Computed values

Within r2SCAN+rVV10, amorphous Al50Y50 oxide (remark: a learned potential made the glass) is found to have a mean Born charge of Al of 2.70 e, a mean Born charge of O of -2.12 e and a mean Born charge of Y of 3.63 e. non-crystalline Ta2O5–ZrO2 (39.9 mol% Ta2O5, 60.1 mol% ZrO2) was studied in r2SCAN+rVV10 (remark: a learned potential made the glass), where its mean Born charge of O equals -2.54 e, its mean Born charge of Ta equals 6.07 e and its mean Born charge of Zr equals 5.45 e. amorphous Sn55In39W6 oxide was studied in r2SCAN+rVV10 (remark: a learned potential made the glass), where its mean Born charge of In equals 3.42 e, its mean Born charge of O equals -2.09 e, its mean Born charge of Sn equals 4.05 e and its mean Born charge of W equals 5.44 e. Within r2SCAN+rVV10, non-crystalline Ge22Te39Se39 (at.%) (remark: a learned potential made the glass) is found to have a mean Born charge of Ge of 2.44 e, a mean Born charge of Se of -1.41 e and a mean Born charge of Te of 0.02 e. Within r2SCAN+rVV10, non-crystalline Si0.94Al0.06O1.61N0.24 (remark: a learned potential made the glass) is found to have a mean Born charge of Al of 2.66 e, a mean Born charge of N of -1.94 e, a mean Born charge of O of -1.68 e and a mean Born charge of Si of 3.20 e. non-crystalline Si12Se88 (at.%) was studied in r2SCAN+rVV10 (remark: a learned potential made the glass), where its mean Born charge of Se equals -0.31 e and its mean Born charge of Si equals 2.27 e. non-crystalline ZrO2–Bi2O3 (67.5 mol% ZrO2, 32.5 mol% Bi2O3) was studied in r2SCAN+rVV10 (remark: a learned potential made the glass), where its mean Born charge of Bi equals 4.05 e, its mean Born charge of O equals -2.63 e and its mean Born charge of Zr equals 5.19 e. Within r2SCAN+rVV10, non-crystalline ZnO–SiO2 (75 mol% ZnO, 25 mol% SiO2) (remark: a learned potential made the glass) is found to have a mean Born charge of O of -1.87 e, a mean Born charge of Si of 3.16 e and a mean Born charge of Zn of 2.07 e. Within r2SCAN+rVV10, non-crystalline SiO2–B2O3–Al2O3 (66.7 mol% SiO2, 30 mol% B2O3, 3.3 mol% Al2O3) (remark: a learned potential made the glass; the cells have voids) is found to have a mean Born charge of Al of 2.71 e, a mean Born charge of B of 2.24 e, a mean Born charge of O of -1.58 e and a mean Born charge of Si of 3.25 e. non-crystalline SnO2–ZrO2–ZnO (80 mol% SnO2, 14 mol% ZrO2, 6 mol% ZnO) was studied in r2SCAN+rVV10 (remark: a learned potential made the glass), where its mean Born charge of O equals -2.14 e, its mean Born charge of Sn equals 4.18 e, its mean Born charge of Zn equals 2.27 e and its mean Born charge of Zr equals 4.94 e. non-crystalline Si0.86Ca0.08B0.06O1.05N0.56 was studied in r2SCAN+rVV10 (remark: a learned potential made the glass), where its mean Born charge of B equals 2.05 e, its mean Born charge of Ca equals 2.39 e, its mean Born charge of N equals -2.09 e, its mean Born charge of O equals -1.78 e and its mean Born charge of Si equals 3.17 e. Within r2SCAN+rVV10, non-crystalline HfO2–Al2O3–ZrO2 (60 mol% HfO2, 25 mol% Al2O3, 15 mol% ZrO2) (remark: a learned potential made the glass) is found to have a mean Born charge of Al of 3.03 e, a mean Born charge of Hf of 4.83 e, a mean Born charge of O of -2.28 e and a mean Born charge of Zr of 4.93 e. Within r2SCAN+rVV10, non-crystalline SnO2–ZnO–MgO–Ga2O3 (33.5 mol% SnO2, 32.4 mol% ZnO, 25.9 mol% MgO, 8.1 mol% Ga2O3) (remark: a learned potential made the glass) is found to have a mean Born charge of Ga of 2.89 e, a mean Born charge of Mg of 2.09 e, a mean Born charge of O of -2.00 e, a mean Born charge of Sn of 3.89 e and a mean Born charge of Zn of 2.11 e. Within r2SCAN+rVV10, non-crystalline SnO2-ZnO (molar ratio 59:41) (remark: a learned potential made the glass) is found to have a mean Born charge of O of -2.07 e, a mean Born charge of Sn of 4.03 e and a mean Born charge of Zn of 2.23 e. Within r2SCAN+rVV10, non-crystalline Si0.95Al0.05O0.07N1.27 (remark: a learned potential made the glass) is found to have a mean Born charge of Al of 2.84 e, a mean Born charge of N of -2.45 e, a mean Born charge of O of -2.11 e and a mean Born charge of Si of 3.28 e. non-crystalline Ge9Se91 (at.%) was studied in r2SCAN+rVV10 (remark: a learned potential made the glass), where its mean Born charge of Ge equals 2.38 e and its mean Born charge of Se equals -0.24 e. non-crystalline Ga2O3-In2O3-ZnO (molar ratio 63.6:23.4:13.1) was studied in r2SCAN+rVV10 (remark: a learned potential made the glass), where its mean Born charge of Ga equals 2.94 e, its mean Born charge of In equals 3.22 e, its mean Born charge of O equals -2.01 e and its mean Born charge of Zn equals 2.16 e. Within r2SCAN+rVV10, non-crystalline In2O3–HfO2–ZnO–Ga2O3 (41.9 mol% In2O3, 35.3 mol% HfO2, 17.6 mol% ZnO, 5.1 mol% Ga2O3) (remark: a learned potential made the glass) is found to have a mean Born charge of Ga of 3.01 e, a mean Born charge of Hf of 4.87 e, a mean Born charge of In of 3.32 e, a mean Born charge of O of -2.27 e and a mean Born charge of Zn of 2.20 e. Within r2SCAN+rVV10, non-crystalline La2O3–SiO2–Al2O3 (28.7 mol% La2O3, 52.9 mol% SiO2, 18.4 mol% Al2O3) (remark: a learned potential made the glass) is found to have a mean Born charge of Al of 2.73 e, a mean Born charge of La of 3.98 e, a mean Born charge of O of -2.00 e and a mean Born charge of Si of 3.16 e. amorphous Ta58Bi19Ti16Ba7 oxide was studied in r2SCAN+rVV10 (remark: a learned potential made the glass), where its mean Born charge of Ba equals 2.98 e, its mean Born charge of Bi equals 4.50 e, its mean Born charge of O equals -2.52 e, its mean Born charge of Ta equals 6.03 e and its mean Born charge of Ti equals 4.86 e. amorphous La57Zr43 oxide was studied in r2SCAN+rVV10 (remark: a learned potential made the glass), where its mean Born charge of La equals 4.17 e, its mean Born charge of O equals -2.61 e and its mean Born charge of Zr equals 4.88 e. non-crystalline Si23As26Te51 (at.%) was studied in r2SCAN+rVV10 (remark: a learned potential made the glass), where its mean Born charge of As equals 0.01 e, its mean Born charge of Si equals 1.75 e and its mean Born charge of Te equals -0.77 e. amorphous Si56La30Mg8K6 oxide was studied in r2SCAN+rVV10 (remark: a learned potential made the glass), where its mean Born charge of K equals 1.23 e, its mean Born charge of La equals 3.91 e, its mean Born charge of Mg equals 2.03 e, its mean Born charge of O equals -1.90 e and its mean Born charge of Si equals 3.18 e. Within r2SCAN+rVV10, non-crystalline TiO2–Bi2O3 (80.2 mol% TiO2, 19.8 mol% Bi2O3) (remark: a learned potential made the glass) is found to have a mean Born charge of Bi of 4.54 e, a mean Born charge of O of -2.72 e and a mean Born charge of Ti of 5.16 e.